Calculations on monoclinic MgMnTe4 (space group No. 14) with PBEsol yield an average of the 6 shortest interatomic distances from the Mn site of 2.601 Å.
With PBE, we obtain for monoclinic Co5AgCu2 (space group No. 6) (+0.8% biaxial strain in the (100) plane) a longest Ag bond length in the first coordination shell of 2.645 Å and a relative change in the (100) interplanar spacing of -0.733 %.
Calculations on tetragonal Ti2V2CN (space group No. 119) with PET-OMat-S (machine-learned potential) yield a K0 of 155 GPa.
With PBE, we obtain for InGaAl3N5 (space group R3m) an a-axis lattice constant of 3.217 Å, a cell length c of 39.78 Å, a density of 4.689 g/cc, a ⟨dNN⟩ of 1.929 Å, a shortest N–neighbor distance in the first coordination shell of 1.871 Å and a longest N bond length in the first coordination shell of 2.088 Å.
Calculations on Hf2Ti7 (space group Amm2) (+2% uniaxial strain along [100]) with PET-OMat-S (machine-learned potential) yield a strain energy of 4.672 meV per atom and a longitudinal stress in uniaxial tension (+) or compression (−) of 4.001 GPa.
With LDA, we obtain for orthorhombic FeCo2Sn3 (space group No. 65) an electronic density of states near the Fermi level (within about 0.2 eV) of 1.086 states/eV per atom, a spin polarization near the Fermi level of -63.58 % and a largest local spin magnetic moment μ_spin of 1.230 Bohr magnetons.
Calculations on tetragonal yttrium niobate (space group No. 119) (+1% uniaxial strain along [110]) with PBEsol (remark: doubtful) yield a conduction-band effective mass of 0.46 m₀.
With PBE+D3(BJ), we obtain for tetragonal iron(II) sulfide (space group No. 129) (remark: without LO-TO splitting) a highest phonon wavenumber at q = 0 (without LO–TO splitting) of 419 1/cm.
Calculations on Cr2OsO6 (space group P42/mnm) with PBE+U yield a cell volume per atom of 11 Å³ per atom.
With PBEsol, we obtain for orthorhombic BaPbTi2O6 (space group No. 25) (+1% uniaxial strain along [001]) a cell volume per atom of 13 Å³ per atom.
With GW (G0W0 from PBE), we obtain for trigonal ordered In0.5Ga0.5P (space group No. 156) a calculated band-gap energy of 1.4 eV. Experimentally, In0.5Ga0.5P (alloy, F-43m) has a band gap of 1.9 eV (298 K, direct, random alloy (disordered Ga/In)).
Calculations on Cu3Au-type ScIr3 with r²SCAN yield a cell volume per atom of 15 Å³ per atom.
Calculations on hexagonal LuFe6Ge3Si3 (space group No. 187) (+2.4% uniaxial strain along [0001], other dimensions held) with PBEsol (remark: doubtful) yield a strain energy of 7.113 meV per atom.
With PBE, we obtain for tetragonal VNbO4 (space group No. 113) (on the lattice of TaNbO4) an electronic density of states near the Fermi level (within about 0.4 eV) of 0.415 states/eV per atom, a spin polarization near the Fermi level of 90.88 % and a largest local spin magnetic moment μ_spin of 1.662 Bohr magnetons.
With PET-OMAD-S (machine-learned potential), we obtain for rhombohedral PbGe4Se3Te2 (space group No. 160) a cell volume per atom of 25 Å³ per atom.
With HSE06+D3(BJ), we obtain for trigonal ordered Mg0.25Cd0.25Zn0.5S (space group No. 156) (+1.5% biaxial strain in the (0001) plane) a calculated direct band gap of 2.794 eV.
Calculations on Ag (space group Fm-3m) with LDA yield a VRH Poisson's ratio of 0.374, a vL (polycrystal) of 4.135 km s⁻¹, a speed of sound (shear waves, polycrystal) of 1.856 km s⁻¹ and a Debye temperature from elastic wave velocities of 247.2 K. In experiments on it, the Poisson's ratio is 0.37 (fcc, annealed), the longitudinal speed of sound is 3600 m/s (typical value), the transverse speed of sound is 1.59 km/s (polycrystal, 293 K) and the Debye temperature is 210 K (fcc, at T near the Debye temperature, x-ray diffraction).
With PBE+D3(BJ), we obtain for cubic BiSn (space group No. 225) (+1% uniaxial strain along [110]) a cell volume per atom of 31 Å³ per atom.
With PBE+U, we obtain for tetragonal Ba2HfCrO6 (space group No. 139) a largest local spin magnetic moment μ_spin of 2.070 Bohr magnetons.
Calculations on a two-dimensional (2D) nanosheet of TiCrCl6 with PBE yield an E_vac − E_VBM of 5.0 eV.
With HSE06@PBE, we obtain for corundum-type gallium oxide (at 6 GPa) a calculated direct band gap of 4.981 eV. In experiments on Ga2O3 (α (corundum), R-3c) at ambient pressure, the smallest direct gap is 5.3 eV.
Calculations on SnWO5 (space group Pmc21) with r²SCAN (remark: doubtful: it includes the strain energy of another functional's geometry) yield a ΔEf of -1.9 eV/atom.
Calculations on a two-dimensional (2D) nanosheet of tungsten disulfide (+1.2% biaxial strain in its plane) with LDA yield an electron affinity χ of 4.2 eV.
With SevenNet-0 (machine-learned potential), we obtain for tetragonal ordered SrHf0.5Zr0.5O3 (space group No. 123) a ΔEf of -3.3 eV/atom.